At the HSE06 level, NaBrF2 [R-3m] shows a calculated direct band gap of 3.13 eV.